Simulation summary

Na3Hg2F8 (space group C2/m) by r²SCAN → resistivity times mean free path along worst axis 498 ×10⁻¹⁶ Ω m², spin polarisation of current -100 %
Ca2Zn15Al2 (space group R-3m) by r²SCAN → unscreened plasma energy of free electrons 4.60 eV, lowest plasmon 12.11 eV, plasmonic quality −ε1/ε2 at 633 nm 0.18, sunlight absorbed by an opaque piece 29 %, daylight through a 10 nm film 9 %, width of hyperbolic range 0.00 eV
NdRh2B2C (space group I4/mmm, #139) by r²SCAN → states at the Fermi level 0.32 per eV per atom
MgZrPdAg (space group F-43m, #216) by r²SCAN → plasma frequency 4.76 eV, rms Fermi velocity 4.66 ×10⁵ m/s, resistivity times mean free path 10.7 ×10⁻¹⁶ Ω m²
C2H6ClNO4S2 (space group P21/c) by HSE → theoretical least direct gap 5.41 eV, theoretical band gap with spin-orbit coupling 5.41 eV
Hf3Pt12Ga (space group P4/mmm, #123) by r²SCAN → elastic constant (C11) 341 GPa, elastic constant (C12) 199 GPa, elastic constant (C13) 197 GPa, elastic constant (C33) 337 GPa, elastic constant (C44) 122 GPa, elastic constant (C66) 128 GPa
Na2MnOsO6 (space group I4/m) by r2SCAN+U → electrons per atom (filled shells, Mn 3d) 4.9, band centre from the Fermi level (filled shells, Mn 3d) -4.02 eV, electrons per atom (filled shells, Os 5d) 4.9, band centre from the Fermi level (filled shells, Os 5d) -6.55 eV, electrons per atom (filled shells, O 2p) 4.9, band centre from the Fermi level (filled shells, O 2p) -3.98 eV
Y3MoC3 (space group Cmcm) by r²SCAN → field gradient Vzz (Mo) 20.7 ×10²¹ V/m², field gradient's asymmetry (Mo) 0.81, quadrupole coupling size (Mo) 11.0 MHz, highest NQR line (Mo) 3.00 MHz
Y2RuAu (space group P4/mmm, #123) by r²SCAN → mean Bader basin volume (Y) 15.0 Å³, mean Bader basin volume (Ru) 26.5 Å³, mean Bader basin volume (Au) 28.6 Å³
CaIr2Ge2 (space group I4/mmm) by r²SCAN → states at the Fermi level 0.25 per eV per atom
Cs2BeGeSe4 (space group Fddd, #70) by r2SCAN+rVV10 → field gradient Vzz (Se) 31.1 ×10²¹ V/m², field gradient's asymmetry (Se) 0.41
Mg5Zn2Sn (space group I4/mcm, #140) by r²SCAN → resistivity times mean free path along worst axis 15.8 ×10⁻¹⁶ Ω m²
Ca2Cu4ZnGa3 (space group P-4m2, #115) by r²SCAN → nearest neighbours (Cu–Ga) 2.42 Å, nearest neighbours (Cu–Zn) 2.46 Å, nearest neighbours (Ca–Ga) 3.21 Å
LaY2In3 (space group P4/mmm) by r²SCAN (remark: metallic, and in good metals electrons carry most of the heat) → bulk over shear modulus 2.30, longitudinal sound speed 3.74 km/s, transverse sound speed 1.96 km/s, mean sound speed 2.19 km/s, Debye temperature 215 K, minimum lattice thermal conductivity 0.46 W/(m K)
Sr2YMn2O7 (space group P21/m, #11) by r2SCAN+U → volume 12.2 Å³/atom
Ti3PdC (space group Imma, #74) by r²SCAN → resistivity times mean free path along worst axis 27.5 ×10⁻¹⁶ Ω m²
Zr6RhAs2 (space group P-62m) by r²SCAN → reflectance (450 nm) 51 %, reflectance (550 nm) 57 %, reflectance (633 nm) 55 %, reflectance (650 nm) 58 %
BiRe2O6 (space group C2/c, #15) by r²SCAN → quadrupole coupling size (Re) 239 MHz, highest NQR line (Re) 66.6 MHz
Ba2PdCmO6 (space group Fm-3m, #225) by r²SCAN → absorption of a small sphere in water (400 to 700 nm) 8.6 μm²/μm³, absorption of a small sphere in water (700 to 1350 nm) 22 μm²/μm³
LuB12H12 (space group C2/c, #15) by r²SCAN → electrons per atom (filled shells, Lu 5d) 1.9, band centre from the valence band top (filled shells, Lu 5d) -4.56 eV, electrons per atom (filled shells, Lu 4f) 14, band centre from the valence band top (filled shells, Lu 4f) -6.54 eV, electrons per atom (filled shells, B 2p) 2.3, band centre from the valence band top (filled shells, B 2p) -6.87 eV
Fr2RbAmCl6 (space group Fm-3m) by r2SCAN+rVV10 → volume 37.7 Å³/atom
Y2CoCu (space group P21/m, #11) by r²SCAN → quadrupole coupling size (Cu) 15.2 MHz, highest NQR line (Cu) 7.59 MHz
NaMgNpBr6 (space group P-31c, #163) by HSE → theoretical band gap 3.76 eV
Lu2Ta2O7Cl2 (space group C2/m, #12) by r²SCAN → mean Bader charge (Lu) 2.24 e, mean Bader charge (Ta) 3.04 e, mean Bader charge (O) -1.29 e, mean Bader charge (Cl) -0.76 e